1. substrate-free film comprising 5 (111) cation planes of the cubic ZrO2 crystal (P-43m), at +3% biaxial strain, bare, held to its symmetry: r²SCAN+rVV10 (remark: not checked against measurements) bulk stress σ_xx at the same strain (x along the 7.43 Å in-plane cell edge, tension positive) 7.71 GPa, tension-positive in-plane stress of the strain-matched bulk at right angles to the 7.43 Å cell edge 7.71 GPa, bulk shear stress magnitude τ at the same strain (in-plane, along the 7.43 Å cell edge) 0.00 GPa